Calculated properties

## Ni2Be9B in R3m
DFT (r2SCAN) results
compression modulus: 163 GPa

## GdNb4Ge in Cmcm
DFT (r2SCAN) results
compression modulus: 128 GPa

## GdHfTa3C5 in Cm
DFT (r2SCAN) results
compression modulus: 259 GPa

## ThIr2C in P6222
DFT (r2SCAN) results
compression modulus: 188 GPa